Computed values

Within DFT (PBEsol), ordered Ge₀.₅Sn₀.₅Se₀.₂₅Te₀.₇₅ (P4mm) is found to have a cell volume per atom of 27.5 Å^3/atom.
I at the Se position (site 3 of 3) in La₆GeSe₅ (C2/m) (1/15 substitution) was studied in SCAN+rVV10 (remark: doubtful: it includes the strain energy of another functional's geometry), where its energy of substitution equals 1.86 eV.
Within HSE06 hybrid DFT, S at the Cl position in trigonal Na₃InCl₆ (P3̄1c) (1/24 substitution) is found to have an energy of substitution of 2.83 eV.
Fe₂CoNi (Pmmm) was studied in HSE06 hybrid DFT, where its magnetic moment equals 2.13 μ_B/atom.
Within HSE06+D3(BJ), Lu at the Pt position in sudovikovite (platinum(IV) selenide) (1/9 substitution) is found to have a N(E) within ~0.4 eV of EF of 0.176 states/eV per atom.
Within r2SCAN meta-GGA, the (110) ZrTi₂C₃ surface (I4/mmm) (8.9 Å slab) is found to have a N(E) within ~0.2 eV of EF of 0.163 states/eV per atom.
Within HSE06 hybrid DFT, CaLaN₄ (C2) is found to have a N(E) within ~0.4 eV of EF of 0.365 states/eV per atom.
Within r2SCAN meta-GGA, the (112̄0) Ti₂Fe₃Sb₂ surface (R3m) (4.2 Å slab) is found to have an average nearest-neighbor distance ⟨dNN⟩ of 2.280 Å, a height difference between the highest and lowest nuclei in the film of 2.668 Å and a minimum interatomic distance of 2.060 Å.
Within DFT (PBEsol), Cu at the Co position (site 2 of 2) in Co₃NiAl₄ (P4/mmm) (1/12 substitution) is found to have an energy of substitution of 0.83 eV.
Within HSE06 hybrid DFT, a neutral Mo-on-Ta antisite in TaNb2W4Mo (Pmmm) (32-atom cell) is found to have a N(E) within ~0.4 eV of EF of 0.407 states/eV per atom.
the (110) NbWGe₄ surface (C2/m) (9.3 Å slab) was studied in DFT (PBEsol), where its average nearest-neighbor distance ⟨dNN⟩ equals 2.642 Å, its height difference between the highest and lowest nuclei in the film equals 8.128 Å and its minimum interatomic distance equals 2.620 Å.
ordered LaPd₂Ge₁.₅Si₀.₅ (P4̄m2) was studied in HSE06 hybrid DFT, where its N(E) within ~0.4 eV of EF equals 0.405 states/eV per atom.
Within vdW-DF-cx, Zr3ZnN (Cmcm) is found to have a N(E) within ~0.2 eV of EF of 0.674 states/eV per atom.
Within DFT-LDA, a neutral Mg vacancy defect in MgCdZnSe₃ (P3m1) (supercell of 54 atoms) (remark: doubtful: the moment doesn't fit the electron count, so bands are partly filled on this k-mesh) is found to have a total spin magnetic moment of the cell of 1.49 μ_B and a highest spin moment of any atom of 0.388 μ_B.
Within OFR2, a neutral Co antisite on the Ni site (site 2 of 3) in CoPdNi₆ (Cmmm) (supercell of 32 atoms) is found to have a N(E) within ~0.4 eV of EF of 1.241 states/eV per atom, a spin polarization near the Fermi level of -69.88 %, a total spin magnetic moment of the cell of 25.45 μ_B and a highest spin moment of any atom of 1.833 μ_B.
La₂Y₂Sn₂O (I4/mmm) was studied in MS0, where its N(E) within ~0.4 eV of EF equals 0.759 states/eV per atom.
Within r2SCAN meta-GGA, a neutral As antisite on the Mn site in ZnMnAsO (P4/nmm) (supercell of 32 atoms) is found to have a mean outward displacement of first-shell atoms from the defect site of 0.045 Å and a maximum host-atom displacement Δr_max of 0.153 Å.
Pt at the Fe position in D019 Fe₃Ga (8.33% Pt-doped) was studied in HISS, where its N(E) within ~0.4 eV of EF equals 0.282 states/eV per atom, its spin polarization near the Fermi level equals -19.96 %, its total spin magnetic moment of the cell equals 33.3 μ_B and its highest spin moment of any atom equals 3.302 μ_B.
Within r2SCAN+SOC, LiYS₂ (R3̄m) is found to have a cell volume per atom of 20.4 Å^3/atom.
Pb₃S₂Br₂ (C2/m) was studied in r2SCAN meta-GGA, where its ΔHf equals -0.89 eV atom⁻¹.
Al2B3P4As (R3m) was studied in LAK, where its calculated widest gap in the density of states around EF equals 1.163 eV and its calculated energy separation between the highest filled and lowest empty states equals 1.163 eV.
the (110) CsSnSb surface (C2/m) (8.4 Å slab) was studied in BLYP (remark: doubtful: it includes the strain energy of another functional's geometry), where its surface formation energy equals 0.09 J m-2.
Within r2SCAN meta-GGA, CoPtNi3 (I4mm) is found to have a N(E) within ~0.4 eV of EF of 1.140 states/eV per atom, a spin polarization near the Fermi level of -70.95 % and a highest spin moment of any atom of 2.060 μ_B.
Mg at the Na position (12-fold site) in Na₂Ge₃P₃ (P1̄) (1/8 substitution) was studied in HSE06 hybrid DFT, where its calculated widest gap in the density of states around EF equals 1.261 eV and its calculated energy separation between the highest filled and lowest empty states equals 0.000 eV.
Within HSE06 hybrid DFT, AlPO₄ (aluminium orthophosphate) (Cmcm) is found to have a calculated widest gap in the density of states around EF of 7.256 eV and a calculated energy separation between the highest filled and lowest empty states of 7.256 eV. Experiment gives AlPO4 (phase not stated) an optical gap of 8.1 eV.
Within DFT (PBEsol), W at the Zr position in YSc₂ZrSb₂ (I4mm) (1/5 substitution) is found to have a N(E) within ~0.4 eV of EF of 1.003 states/eV per atom.
Within HSE06 hybrid DFT, the (110) surface of MgRhCuSn (F-43m) (4.4 Å film) (remark: doubtful) is found to have a N(E) within ~0.2 eV of EF of 0.505 states/eV per atom.
Within vdW-DF-cx, Rb substituting for Ba in K2BaBiH (P2/m) (1 in 6) (remark: doubtful: it includes the strain energy of another functional's geometry) is found to have an energy of substitution of 0.95 eV.
Br at the Se position in CaLaSe₂ (I4₁/amd) (1/16 substitution) was studied in PET-OMat-S (machine-learned potential), where its energy of substitution equals 1.13 eV.
W at the Mo position (site 1 of 3) in Mo₃VS₃Te₅ (P1) (1/6 substitution) was studied in DFT-LDA, where its N(E) within ~0.4 eV of EF equals 0.352 states/eV per atom.
Within HSE06 hybrid DFT, a neutral Zn antisite on the Ga site in YZnGa₂ (P4/mmm) (supercell of 32 atoms) is found to have a N(E) within ~0.4 eV of EF of 0.296 states/eV per atom.
GaIn4BP6 (Cm) was studied in HSE06 hybrid DFT, where its cell volume per atom equals 22.0 Å^3/atom.